Calculated properties

Formula & Case & Method & Remark & Result \\
\hline
the reaction SiH2OH* → SiHOH* + H* on Ru(0001) & - & optB88-vdW//rev-vdW-DF2 & not checked against measurements; a bond is so stretched that an adsorbate may be little more than its pieces & reaction energy for separately adsorbed reactants and products -0.32 eV \\
low quartz (SiO2) & H interstitial, charge +1, atom: O with 1 H at 1.00 Å and 2 Si at 1.75 to 1.76 Å, 1.0 Å from the defect & DFT-r2SCAN & - & QTAIM atomic charge of O in the ground state -1.56 e; Bader charge difference Δq of O (defective minus pristine crystal) 0.06 e \\
GaCl3 adsorbed on amorphous InGaZnO4 with 6.9 OH per nm² & coverage 0.86 per nm², reacted: split into GaCl2 (on O) and Cl (on Zn), 1 Ga-Cl bond opened & ωB97M-V//r2SCAN+rVV10 & not checked against measurements; one small patch, and a learned potential made the glass; counts from the monomer, though the vapour can be largely dimers; the surface is metastable, as it has a lower form; other products may be lower & ΔE_ads, reactive, from the gas phase (exothermic < 0) -2.62 eV \\
TiO2 (anatase, 8 f.u.) with 2 of the Ti sites occupied by Er and 1 of the O sites vacant & lowest-energy arrangement identified, zero stress, space group P1, ideal anatase setting with a ≤ b, monodomain, clamped (constant-strain) response at 0 K & r2SCAN+rVV10 with PBEsol's Born charges and ε∞ & this method missed its lab check; the anatase cell is probably only metastable; the anatase cell is partly reconstructed & secant permittivity along b between ±1 MV/cm 23.1; polarization change ΔP along b under a field of 1 MV/cm applied in the stiffer sense 1.91 μC/cm2; energy storage density at 1 MV/cm along b, in the stiffer direction 0.92 J/cm³; induced polarization ΔP at E = 1 MV/cm in the more polarizable sense of b 1.99 μC/cm2; energy stored per unit volume in a 1 MV/cm field along the softer of the ±b directions 1.03 J/cm³ \\